1. amorphous InGaZnO4 of low density (4.75 g/cm³), 10 O atoms (those within 4 Å of the defect) at an O vacancy holding two H (charge 0; as two H on metals; the missing O was bonded to 2 In and 1 Ga; nearest metals Ga at 1.9 Å, In at 2.3 Å, In at 2.3 Å, In at 3.5 Å and Zn at 4.0 Å): r2SCAN (remark: not checked against measurements; a learned potential made the glass) site-averaged initial-state O 1s CLBE shift relative to the same sites without the defect 0.05 eV
2. a-InGaZnO (In:Ga:Zn = 3:1:2), 14 O atoms (those within 4 Å of the defect) at an O vacancy (charge +2; the missing O was bonded to 1 In and 3 Zn; nearest metals Zn at 2.2 Å, In at 2.3 Å, Zn at 2.5 Å, Zn at 2.5 Å and Zn at 3.4 Å): r2SCAN (remark: not checked against measurements; a learned potential made the glass; without the cell's charged background, about 0.2 eV higher per unit of positive charge) site-averaged initial-state O 1s CLBE shift relative to the same sites without the defect 0.35 eV